Calculated properties

According to r2SCAN+D3(BJ)-ATM, MgPd2Cu (Fm-3m) has a ΔEf of -0.5 eV per atom.
According to vdW-DF2, Nb3VCN2 (Immm) has a ΔEf of -0.8 eV per atom.
According to AM05, CoCu (Amm2) (remark: doubtful: it includes the strain energy of another functional's geometry) has a ΔEf of 0.2 eV per atom.
At the PET-OMat-S (machine-learned potential) level, In7Zn2 (P-31m) shows a ΔEf of 0.1 eV per atom.
At the DFT-PBEsol level, Ti6Al2C (Fm-3m) shows a ΔEf of -0.4 eV per atom.
At the BEEF-vdW level, MgGa2SeSTe2 (P1) shows a ΔEf of -0.7 eV per atom.
At the PET-MAD-S 1.6+D3(BJ) (machine-learned potential) level, Sr2SeF2 (I4/mmm) shows a ΔEf of -3.5 eV per atom.
At the SevenNet-0 (machine-learned potential) level, CoNi2 (I4/mmm) shows a ΔEf of 0.0 eV per atom.
At the PET-MAD-S 1.6 (machine-learned potential) level, Cs2RbWCl6 (Fm-3m) shows a ΔEf of -1.6 eV per atom.
According to r2SCAN+SOC, Ag2ZnSiS2TeSe (Cm) has a ΔEf of -0.4 eV per atom.
At the SCAN level, ScPdZn (Cmcm) (remark: doubtful: it includes the strain energy of another functional's geometry) shows a ΔEf of -0.8 eV per atom.
According to DFT-r2SCAN, ordered Cr4Al0.5In0.5 (P-1) (remark: not the ground state; doubtful) has a ΔEf of 0.3 eV per atom.